DFT results

compound, space group, functional, result
monoclinic TlVPS5, C2/m, r²SCAN, E_above_hull 0.0 meV per atom; E_coh 3.79 eV atom⁻¹; volumetric mass density 3.77 g/cm³; ΔE_f with SOC -0.652 eV atom⁻¹
orthorhombic La6Pd2In, Immm, r²SCAN, ρλ product along the least favorable axis 32.5 ×10⁻¹⁶ Ω m²
monoclinic Tl2Ca3Cl8, C2/m, r²SCAN+rVV10, energy separation between the two highest valence bands 0.03 eV
monoclinic NaMg3(HPO4)2(PO4), C2/c, r²SCAN, energy separation between the two highest valence bands 0.00 eV
monoclinic GeSi, C2/m, r²SCAN, DOS effective mass m_d* of the conduction band 0.54 m0; conduction band effective density of states N_c at room temperature 9.8e+18 cm^-3; energy separation between the two lowest conduction bands 0.11 eV; hole effective mass 0.25 m0; m_h* (DOS) 0.43 m0; valence band effective density of states N_v at room temperature 7e+18 cm^-3
NaLiF2, R-3m, r²SCAN, DOS effective mass m_d* of the conduction band 0.69 m0; conduction band effective density of states N_c at room temperature 1.4e+19 cm^-3; energy separation between the two lowest conduction bands 3.31 eV; hole effective mass 6.3 m0; m_h* (DOS) 14 m0; valence band effective density of states N_v at room temperature 1.3e+21 cm^-3
orthorhombic KCaCd2F8, Pmmm, r²SCAN shifted to the HSE06 gap, static refractive index n(0) 1.52; clamped-ion dielectric permittivity ε(∞) 2.31; refractive index at 589 nm 1.54; long-wavelength refractive-index anisotropy 0.111; 589 nm birefringence 0.124; absorption threshold for vertical transitions at α = 1 μm⁻¹ 2.87 eV
tetragonal Rb2AgCaCl6, P4/mmm, r²SCAN+rVV10, magnetic moment per atom 0.00 μB per atom